Simulation summary

With transition-state theory on r²SCAN+rVV10, we obtain for MoO2Cl2 adsorbed on a full inhibitor layer of CF3COOH (bound by CF3COOH + OH* → C2O2F3* + H2O; 3.4 per nm²) on amorphous SiO2 with 4.1×10¹⁴ OH/cm² (1.45 nm² cell) (remark: not checked against measurements; one patch of a glass that a learned potential made; the slab has a lower form; with estimated vibrations) a log10 of the rate constant of molecular desorption in s⁻¹ (250 °C) of 12.7.